Q: What does DFT-r2SCAN give for rhombohedral sodium yttrium iron oxide NaY2FeO6 in R-3, no. 148 (uniaxial [0001] strain of +1.5%)?
A: The mean transverse strain ε_trans is -0.127 %.

Q: What does DFT-PBE give for hexagonal hafnium molybdenum nitride HfMoN2 in P-6m2, no. 187 (uniaxial [1-100] strain of -3%)?
A: The mean transverse strain ε_trans is 0.732 %.

Task: estimate the DFT-r2SCAN result for rhombohedral Zr6CN3 in R3, no. 146 (uniaxial [0001] strain of +1.5%).
Answer: mean transverse strain ε_trans -0.350 %

Task: estimate the DFT-PBE result for Li2TaNbO6 in R-3 (+3% uniaxial strain along [0001]).
Answer: mean transverse strain ε_trans -0.902 %

Q: What does DFT-PBE give for trigonal InAlNSb in P3m1, no. 156 (uniaxial [0001] strain of -1%)?
A: The mean transverse strain ε_trans is 0.290 %.

Task: estimate the DFT-PBEsol result for trigonal NiCuIn3 intermetallic in P3m1, no. 156 (uniaxial [1-100] strain of -1.5%).
Answer: mean transverse strain ε_trans 0.479 %

Q: What does DFT (LDA) give for monoclinic Li2N2S3O3 in C2, no. 5 (uniaxial [100] strain of +2%)?
A: The mean transverse strain ε_trans is -0.426 %.

Q: What does DFT-PBEsol give for ZrWC2 in P-6m2 (+2.4% uniaxial strain along [1-100])?
A: The mean transverse strain ε_trans is -0.486 %.

Task: estimate the DFT-PBEsol result for 2H-aluminium phosphide (uniaxial [1-100] strain of +1%).
Answer: mean transverse strain ε_trans -0.260 %

Q: What does DFT-PBEsol give for stishovite (silicon dioxide) (uniaxial [110] strain of +4.5%)?
A: The mean transverse strain ε_trans is -0.347 %.

Task: estimate the rev-vdW-DF2 result for trigonal CuGe2SnO5 in P3m1, no. 156 (uniaxial [1-100] strain of +1.5%).
Answer: mean transverse strain ε_trans -0.630 %

Q: What does DFT-PBE give for tetragonal WGeSi in I4mm, no. 107 (uniaxial [110] strain of -3.6%)?
A: The mean transverse strain ε_trans is 0.606 %.